First-principles data

Compound & System & Functional & Remark & Result \\
\hline
Zn segregated at the Σ7 (321)[1̄11] symmetric tilt grain boundary in fcc Cu & areal solute density 1/0.96 nm⁻² & DFT-PBEsol & only its sign in r2SCAN was checked against measurements & solute-induced change in the work of separation per solute atom in the Rice-Wang model, lowest-energy site on either fracture surface (negative = embrittling) -0.20 eV \\
Re in the Mo Σ17 (530)[001] symmetric tilt GB (bcc) & areal solute density 1/0.87 nm⁻² & DFT-r2SCAN & only its sign was checked against measurements & solute-induced change in the work of separation per solute atom in the Rice-Wang model, lowest-energy site on either fracture surface (negative = embrittling) 0.28 eV; work of separation with solute minus that without, per area (solute at the most stable site of either fracture surface) 0.05 J m⁻² \\